First-principles data

| Compound | System | Method | Remark | ⁶⁷Zn NQCC (C_Q) [MHz] | Asymmetry parameter of the nuclear quadrupole interaction |
|---|---|---|---|---|---|
| InGaZnO4 with an amorphous structure | Zn atom (bonded to 4 O at 1.87 to 2.19 Å) (the higher in coupling of 2 such), quenched structure 2, no defects | r²SCAN | such values missed their lab check; a learned potential made the glass | 33.4 | 0.60 |